First-principles data

Q: What does DFT-PBEsol give for Ta2SnSe4 (tantalum tin selenide) (space group Imm2) (+2.4% (100) biaxial strain)?
A: The V/N is 23.7 A^3/atom.

Task: estimate the hybrid DFT (HSE06) result for SrZnGe2O6 (space group R-3).
Answer: V/N 13.2 A^3/atom